First-principles data

1. rhombohedral Ba4Te3 in R-3m: r2SCAN+rVV10 mean surface energy of the equilibrium shape 0.35 J/m², flatness of the equilibrium shape 1.15, elongation of the equilibrium shape 1, formation energy of a 5 nm particle -1.616 eV per atom
2. orthorhombic Sc3BiAs in Pnma: r2SCAN meta-GGA mean surface energy of the equilibrium shape 0.95 J/m², share of the equilibrium shape on its main form of face 25 %, flatness of the equilibrium shape 1.03, elongation of the equilibrium shape 1.07, sphericity of the equilibrium shape 0.95, formation energy of a 5 nm particle -0.851 eV per atom
3. tetragonal lithium zirconium chloride in P4_2/mnm, face: (0 0 1): r2SCAN+rVV10 mean surface energy of the equilibrium shape 0.21 J/m², flatness of the equilibrium shape 1, elongation of the equilibrium shape 1.25, sphericity of the equilibrium shape 0.91, formation energy of a 5 nm particle -2.117 eV per atom, share of the equilibrium shape on {001} 9 %
4. Y7InN7 in P4/mmm: DFT (PBEsol) mean surface energy of the equilibrium shape 0.71 J/m², share of the equilibrium shape on its main form of face 56 %, flatness of the equilibrium shape 2.72, elongation of the equilibrium shape 1, sphericity of the equilibrium shape 0.73, formation energy of a 5 nm particle -1.553 eV per atom
5. rhombohedral CsAg4Sb2 in R-3m: r2SCAN+rVV10 mean surface energy of the equilibrium shape 0.58 J/m², share of the equilibrium shape on its main form of face 30 %, flatness of the equilibrium shape 1.36, elongation of the equilibrium shape 1, sphericity of the equilibrium shape 0.93, formation energy of a 5 nm particle -0.048 eV per atom
6. tetragonal Ti2W in I4/mmm: r2SCAN meta-GGA mean surface energy of the equilibrium shape 2.05 J/m², share of the equilibrium shape on its main form of face 29 %, flatness of the equilibrium shape 1.44, elongation of the equilibrium shape 1, sphericity of the equilibrium shape 0.92, formation energy of a 5 nm particle 0.337 eV per atom
7. orthorhombic CuIr2O6 in Cmmm: r2SCAN meta-GGA mean surface energy of the equilibrium shape 1.05 J/m², share of the equilibrium shape on its main form of face 48 %, flatness of the equilibrium shape 1.97, elongation of the equilibrium shape 1.16, sphericity of the equilibrium shape 0.83, formation energy of a 5 nm particle -0.711 eV per atom
8. rhombohedral LiPd2Al4 in R-3m: r2SCAN meta-GGA mean surface energy of the equilibrium shape 1.29 J/m², share of the equilibrium shape on its main form of face 19 %, flatness of the equilibrium shape 1.12, elongation of the equilibrium shape 1, sphericity of the equilibrium shape 0.96, formation energy of a 5 nm particle -0.512 eV per atom
9. tetragonal Ta4W18SbP in P4mm: r2SCAN meta-GGA mean surface energy of the equilibrium shape 0.84 J/m², share of the equilibrium shape on its main form of face 81 %, flatness of the equilibrium shape 8.22, elongation of the equilibrium shape 1, sphericity of the equilibrium shape 0.48
10. PbO2 in I41/amd: r2SCAN meta-GGA mean surface energy of the equilibrium shape 0.64 J/m², share of the equilibrium shape on its main form of face 88 %, flatness of the equilibrium shape 1, elongation of the equilibrium shape 1.43, formation energy of a 5 nm particle -0.799 eV per atom
11. monoclinic Zr4SnTa2O14 in C2/c: r2SCAN meta-GGA mean surface energy of the equilibrium shape 0.81 J/m², share of the equilibrium shape on its main form of face 50 %, flatness of the equilibrium shape 2.37, elongation of the equilibrium shape 1.03, sphericity of the equilibrium shape 0.81, formation energy of a 5 nm particle -3.201 eV per atom
12. HfTi2O6 in I41/amd: r2SCAN+rVV10 mean surface energy of the equilibrium shape 0.93 J/m², share of the equilibrium shape on its main form of face 92 %, flatness of the equilibrium shape 1, elongation of the equilibrium shape 1.41, sphericity of the equilibrium shape 0.85, formation energy of a 5 nm particle -3.392 eV per atom
13. orthorhombic rubidium disilicate in Ibam: r2SCAN meta-GGA mean surface energy of the equilibrium shape 0.47 J/m², share of the equilibrium shape on its main form of face 51 %, flatness of the equilibrium shape 1.01, elongation of the equilibrium shape 2.17, sphericity of the equilibrium shape 0.84, formation energy of a 5 nm particle -2.598 eV per atom
14. trigonal NaTa3N4 in P-3m1: r2SCAN+rVV10 mean surface energy of the equilibrium shape 1.59 J/m², share of the equilibrium shape on its main form of face 22 %, flatness of the equilibrium shape 1.21, elongation of the equilibrium shape 1, sphericity of the equilibrium shape 0.91, formation energy of a 5 nm particle -0.980 eV per atom
15. orthorhombic Rb3KPd2Te2O10 in Pmmn: r2SCAN meta-GGA mean surface energy of the equilibrium shape 0.54 J/m², share of the equilibrium shape on its main form of face 41 %, flatness of the equilibrium shape 1.34, formation energy of a 5 nm particle -1.241 eV per atom
16. rhombohedral K2Na6ThTe6 in R-3: r2SCAN+rVV10 mean surface energy of the equilibrium shape 0.33 J/m², flatness of the equilibrium shape 1.29, elongation of the equilibrium shape 1, sphericity of the equilibrium shape 0.87, formation energy of a 5 nm particle -1.137 eV per atom